| compound | space group | theory | calculated energy band gap [eV] |
|---|---|---|---|
| cesium scandium oxide (Cs$_{3}$ScO$_{3}$) | C2/m | DFT (r2SCAN) | 3.28 |
| sodium zinc arsenide (NaZnAs) | P$\bar{6}$m2 | hybrid DFT (HSE06) | 0.85 |
| cesium potassium silver arsenide (Cs$_{2}$K$_{3}$AgAs$_{2}$) | C222$_{1}$ | DD-RSH-CAM with spin-orbit coupling | 1.38 |
| Cs2NaP7 | Cm | HSEsol | 2.54 |
| nickel manganese sulfide (NiMnS$_{2}$) | R$\bar{3}$m | hybrid DFT (HSE06) | 1.43 |
| CaBiBr2 | P-3m1 | hybrid DFT (HSE06) | 1.10 |
| rubidium gold chloride (RbAuCl$_{3}$) | P4$_{2}$/mnm | hybrid DFT (HSE06) | 0.78 |
| Gd2CuS4 | C2/m | DFT-PBE | 0.09 |